IrCu3 (space group Pnma) by r2SCAN -> modulus of elasticity in shear 70 GPa, Young's modulus E 187 GPa
Ag2CrO4 (space group Fddd) by r2SCAN -> net magnetization 0.0 Bohr magnetons per atom
Ca₄CdO₅ (space group I4/m) by r2SCAN+rVV10 -> mean atomic volume 13 Å3/atom
GaTe (space group R3m) by DD-r2SCANH with spin-orbit coupling -> offset of the lowest direct gap above the band gap computed with DD-r²SCANH 0.52 eV
TlInP2 (space group P-4m2) by HSE06 -> theoretical band-gap energy 0.4 eV
Co₂Ga₅La (space group P4/mmm) by r2SCAN -> mean atomic volume 17 Å3/atom
Cl₃₉HK₈Sn₈Sr₈ (space group P1) by r2SCAN+rVV10 -> E_f -2.1 eV atom⁻¹
Lu2I2Cl (space group C2/m) by optB86b-vdW -> theoretical density 6.55 g/cm³, E_compound − E_competing phases 72 meV atom⁻¹
GaHg₂LiSe₄ (space group Pna2₁), elements: metals by r2SCAN -> minimum swap energy ΔE_swap over pairs of unlike atoms 0.12 eV
VRh4Zn5 (space group Cmmm) by r2SCAN -> theoretical density 9.82 g/cm³, E_compound − E_competing phases 27 meV atom⁻¹, energy of cohesion 3.83 eV atom⁻¹, density of states at the Fermi level 0.26 per eV per atom
Hf4Ta2PbB8Bi (space group Imm2) by r2SCAN -> mean atomic volume 14 Å3/atom
Hf2Ti (space group P-6m2), (10-11) surface, slab: large by r2SCAN -> ΔE_Cl* (r2SCAN) -2.87 eV, E_ads of OH (r2SCAN) -2.60 eV, difference in adsorption energy (Cl minus OH) at the r2SCAN level -0.28 eV
Cs₂CuF₆Rb (space group Fm3̄m) by r2SCAN+U -> mean atomic volume 19 Å3/atom
Ca3ZnO4 (space group P63mc) by r2SCAN -> net magnetization 0.0 Bohr magnetons per atom
wurtzite boron antimonide by r2SCAN -> E_f 0.3 eV atom⁻¹
C₄Nb₃Ta₅ (space group P2₁/m) by r2SCAN -> mean atomic volume 14 Å3/atom
Au₄Mn₅Rh₄Sn (space group Pmmn) by r2SCAN (remark: the magnetic order is undecided) -> net magnetization 1.6 Bohr magnetons per atom
Mg10ZnO10(OH)F (space group R-3m), (0001) surface, against: CdTe by band alignment (HSE06, as a correction to r2SCAN+rVV10) -> ΔEc relative to CdTe (HSE06, most stable surface) 0.68 eV, hybrid-functional (HSE06) hole barrier ΔEv from CdTe for the most stable surface 2.86 eV, HSE06 min(CBO, VBO) vs. CdTe 0.68 eV
C₃SbSnTa₂Zr₂ (space group P3m1) by r2SCAN+rVV10 -> E_f -0.7 eV atom⁻¹
KIn3Ta3WO12 (space group R-3m) by r2SCAN -> modulus of elasticity in shear 92 GPa, Young's modulus E 227 GPa
GeN₂Sr₂ (space group P4₂/mbc) by r2SCAN -> modulus of elasticity in shear 40 GPa, Young's modulus E 101 GPa
Po₂S₁₁Se₁₁W₁₂(0001) slab (space group P3) by r2SCAN+D4 -> γ_surf 0.2 J m⁻²
ThAu2InAl (space group P4/nmm), (112) surface by r2SCAN (remark: on (112), N next to Th, H to Au and Th) -> NH₃ dissociation barrier relative to the adsorbed molecule at the r2SCAN level 0.88 eV, r2SCAN saddle-point energy for NH₃ dissociation -0.33 eV, energy of dissociatively adsorbed NH₃ with adjacent fragments, using the r²SCAN functional -1.05 eV
Ca₃SSeTe (space group P3m1) by r2SCAN+rVV10 -> bulk modulus 52 GPa